With transition-state theory on rev-vdW-DF2//r2SCAN+rVV10, we obtain for the reaction B(CH3)3(g) → B(CH3)2* + CH3* (dissociative adsorption; B(CH3)2 goes to the Ge rest atom and CH3 to the Ge adatom) at an adatom and the nearest rest atom (bare Ge and bare Ge) on adatom-reconstructed clean Ge(111)-2×2 (slab model with a 1.66 nm² lateral cell) (remark: r2SCAN+rVV10 missed its lab check on barriers) a log10 k (s⁻¹) for barrier crossing from the adsorbed state, 300 °C of 3.3, a log10 k (s⁻¹) for barrier crossing from the adsorbed state, 400 °C of 4.7 and a log10 k (s⁻¹) for barrier crossing from the adsorbed state, 500 °C of 5.8.
Calculations on Si2Cl6 on hydroxylated monoclinic HfO2(001) with 7.6 bridging OH per nm² (undissociated, 0.95 molecules/nm²) with RPBE-D3//r2SCAN+rVV10 (remark: not checked against measurements; partly dissociated, with a bond stretched by over 18%) yield a binding energy to the surface (negative if bound) of -1.52 eV.